Calculated properties

amorphous MoO3 slab with a surface OH density of 4.1 per nm², modeling the native oxide on molybdenum, reaction SiMe2(NMe2)2 → SiMe2(NMe2)* + NMe2* (SiMe2(NMe2)2 = bis(dimethylamino)dimethylsilane), slab cell with a surface area of 1.46 nm² by r2SCAN+rVV10 (remark: one patch of a glass that a learned potential made) => length of the new Si-O bond in the product 1.70 Å, length of the new N-Mo bond in the product 1.96 Å
wurtzite GaN with Be on 8.33% of the cation sites and Zr on 8.33% of the cation sites, stress-free, one quasi-random Ga40Be4Zr4N48 cell, single domain by HSE06 hybrid DFT (remark: the same calculation in r2SCAN+rVV10 missed its lab check) => d33 4.2 pm/V, d31 -1.9 pm/V, d15 -2.8 pm/V, d33,f of a substrate-clamped film along the c axis 3.00 pm/V
AlF3/γ-TiAl(110) (Al-terminated) by rev-vdW-DF2 (remark: this method missed its lab check) => E_ads (negative if bound) -2.18 eV, formation energy relative to Al(s), HF(g) and H2(g) -5.90 eV
amorphous InGaZnO_x (In/Ga/Zn molar ratio 2/1/1), O atom (bonded to 1 In, 1 Ga and 1 Zn; 2.74 Å from the defect) (the lower in coupling of 2 such) at an O vacancy (charge +2; the missing O was bonded to 1 In and 2 Ga; nearest metals In at 2.0 Å, Ga at 2.6 Å, Ga at 2.7 Å, Zn at 3.1 Å and Zn at 3.3 Å) by LAK on r2SCAN geometries (remark: such values missed their lab check; a learned potential made the glass) => ¹⁷O NMR quadrupolar coupling parameter C_Q 4.18 MHz
gas-phase dissociative ionization e⁻ + BHMe → BMe + H⁺ + 2 e⁻ by CCSD(T)//ωB97X-D3(BJ) (remark: not checked against measurements) => reaction threshold energy from thermochemistry at 0 K 16.64 eV
Sc-doped wurtzite AlN with Sc on 33.3% of cation sites, (0001) thin film, +2% epitaxial strain, one Al32Sc16N48 SQS supercell, lowest unconstrained path found for ferroelectric switching of 48 f.u. by r2SCAN meta-GGA (remark: not checked against measurements) => polarisation switching barrier 52.6 meV per formula unit
gaseous Co(SiH3)(CO)2⁻, anion of: dicarbonyl(silyl)cobalt by ωB97M-V//ωB97X-D3(BJ) => spin degeneracy of the electronic ground state 2
wurtzite Ga0.67Sc0.33N(0001) film sandwiched between Ti-terminated TiN(111) electrodes under short-circuit conditions, 8 cation planes thick, ordered alloy with zigzag chains of the rarer cation, rock-salt TiN strained to fit the film, single domain, at the interface that the polarization points away from by r2SCAN+rVV10 (remark: not checked against measurements; an interface reacted) => distance along the interface normal from the film's last cations to the 1st electrode layer 2.47 Å, electrode rumpling (first atomic layer) 0.08 Å, electrode Bader charge (half nearest the interface) 11.09 e/nm², average Bader charge per N atom in the film's outermost N layer -1.70 e, height of the film's outermost N atom relative to its last cation plane 1.28 Å
NO on a fluorinated monoclinic HfO2(001) slab with 7.6 F in bridging sites per nm², 0.95 intact molecules per nm² by r2SCAN+rVV10 (remark: one of several forms of this termination; the surface is metastable, as it has a lower form) => Q_Bader(adsorbate), net 0.01 e, E_vac(after adsorption) − E_vac(before adsorption) -0.27 eV, absolute Hirshfeld spin moment of the adsorbate 0.91 μ_B
gas-phase dissociative ionization e⁻ + SiF3(NEtMe) → SiF3 + NEtMe⁺ (rearranged) + 2 e⁻ by PBE0-D3(BJ)//ωB97X-D3(BJ) (remark: not checked against measurements) => reaction threshold energy from thermochemistry at 0 K 9.57 eV
Ir (space group Fm-3m, #225), freestanding 4.04 nm (100) film, 21 ML thick by r2SCAN meta-GGA (remark: a lower magnetic state may have been missed) => DOS at EF 0.913 states/(eV atom)
Cl2 adsorbed on β-Si3N4(0001) with 6.0 OH and 6.0 NH per nm², coverage 0.67 per nm², intact by RPBE-D3//r2SCAN+rVV10 (remark: not checked against measurements; the surface is metastable, as it has a lower form) => adsorption energy E_ads (negative = exothermic) -0.29 eV
the first transition state in the aqueous cleavage of the Si-O bond of Si(OH)3-OB(OH)3⁻ (a cluster model of borosilicate glass) by water (helped by H3PO4), 3 further explicit waters, etchant at 1 mol/L, associative path; at this point: Si-O forms and H transfer by B3LYP-D4/C-PCM => Si–O distance to the leaving group 1.735 Å, magnitude of the imaginary vibrational frequency 147 cm^-1, r(Si–O, forming) 2.232 Å, bond angle between the attacking and departing groups 176 deg
gaseous AlH(NCO), name: hydrido(isocyanato)aluminium by binary-encounter-Bethe (BEB) theory on Hartree-Fock orbitals with an ωB97M-V threshold (remark: not checked against measurements) => electron-impact total ionization cross section (TICS) at 70 eV 7.50 Å², electron-impact total ionization cross section (TICS) at 100 eV 7.30 Å², electron-impact total ionization cross section (TICS) at 200 eV 5.84 Å², electron-impact total ionization cross section (TICS) at 500 eV 3.46 Å², electron-impact total ionization cross section (TICS) at 1000 eV 2.11 Å²
CuAu-ordered GaAlAs2 (space group P-4m2), B on As's site, an ordered alloy by r2SCAN with HSE06 band edges => (−/2−) charge transition level above the VBM 0.47 eV, (−/2−) charge transition level below the CBM 1.38 eV
C2H5* + O* -> CH3CH* + OH* on Co (0001) by harmonic transition-state theory on r2SCAN+rVV10//rev-vdW-DF2 (remark: the same calculation in rev-vdW-DF2 missed its lab check on barriers) => common logarithm of the rate constant of the forward reaction in s⁻¹ per site, at 200 °C and unit coverages 1.2, common logarithm of the rate constant of the forward reaction in s⁻¹ per site, at 300 °C and unit coverages 3.3, common logarithm of the rate constant of the forward reaction in s⁻¹ per site, at 400 °C and unit coverages 4.9, log10 of the site-normalized backward rate constant in s⁻¹ at unit coverages, 300 °C 4.9